Simulation summary

Au3Ag [C2/m], (010) surface, 4.3 Å film by PW91 (remark: doubtful: it includes the strain energy of another functional's geometry) -> surface energy per unit area 1.21 J/m^2
TiPdSi2 (100) [Pmn2_1, no. 31], 7.8 Å slab by PBE -> surface energy per unit area 1.12 J/m^2
TiNbB2 [Amm2], (010) surface, 6.6 Å film by MACE-MPA-0 (machine-learned potential) -> surface energy per unit area 3.12 J/m^2
Nb2W2Mo (100) [C2/m, no. 12], 19.4 Å slab by PBEsol (remark: doubtful: it includes the strain energy of another functional's geometry) -> surface energy per unit area 3.14 J/m^2
chalcopyrite silver gallium selenide (110), 8.4 Å slab by PBEsol -> surface energy per unit area 0.33 J/m^2
B19 TiAu (110), 3.6 Å slab by SevenNet-l3i5 (machine-learned potential) -> surface energy per unit area 1.36 J/m^2
CoPd (11-20) [P-6m2, no. 187], 9.3 Å slab by MACE-MPA-0 (machine-learned potential) -> surface energy per unit area 1.61 J/m^2
In3AsSb2 [I-4m2], (100) surface, 9.2 Å film by PBE -> surface energy per unit area 0.36 J/m^2